DFT results

Ga dangling bond back-bonded to three As atoms near the Al2O3/In0.5Ga0.5As(110) interface, 1.2 Å into the In0.5Ga0.5As from interface 1, the upper (110) face of In0.5Ga0.5As against Al2O3, total charge 0, reaction: Ga• + H2 → Ga-H + H by hybrid DFT (HSE06) (remark: one path at one site in one model; the released atom ends up bonded, not free; not checked against measurements) => energy of the reaction-path starting point relative to the neutral dangling bond and H2 at infinite separation 0.26 eV, relative energy of the transition state (zero: separated neutral dangling bond and H2 gas molecule) 0.94 eV
a Si dangling bond (backed by three N) near the interface of Si3N4 on GaN(1-100), 4.5 Å into the amorphous Si3N4 from interface 1, total charge 0, reaction: Si• + H2 → Si-H + H by HISS (remark: one path at one site in one model; the released atom ends up bonded, not free; not checked against measurements) => energy of the reaction-path starting point relative to the neutral dangling bond and H2 at infinite separation 0.49 eV, relative energy of the transition state (zero: separated neutral dangling bond and H2 gas molecule) 1.02 eV